Simulation summary

Task: estimate the r2SCAN result for CsRbNa2Zr2O6 [Amm2, no. 38].
Answer: density 4.366 g/cm^3, mean nearest-neighbor separation 2.227 angstrom, cell parameter a 5.903 angstrom, lattice constant b 6.088 angstrom, cell length c 11.49 angstrom and avg. distance from Zr to its 5 NNs 2.059 angstrom

Task: estimate the AM05 result for In5AlNP5 [Cm].
Answer: calculated band gap E_g 0.00 eV